Simulation summary

m-zirconium(IV) oxide, substitutional Mg on the Zr site neighboring substitutional Hf on the Zr site, charge state -2 by r2SCAN (remark: such values missed their lab check, which had only other elements) → Zr 3d E_B(defective) − E_B(pristine) in the initial-state picture for an atom 3.9 Å from the defect centre -0.48 eV, Zr 3d E_B(defective) − E_B(pristine) in the initial-state picture for an atom 4.0 Å from the defect centre -0.29 eV, Zr 3d E_B(defective) − E_B(pristine) in the initial-state picture for an atom 5.0 Å from the defect centre -0.50 eV
ordered Hf₀.₅Zr₀.₅O₂ (Pc), substitutional La on the Zr site neighboring substitutional Ga on the Hf site, polar orthorhombic phase, alternating Hf/Zr (001) layers, charge state -2 by r2SCAN (remark: such values missed their lab check, which had only other elements) → Zr 3d E_B(defective) − E_B(pristine) in the initial-state picture for an atom 4.7 Å from the defect centre -0.46 eV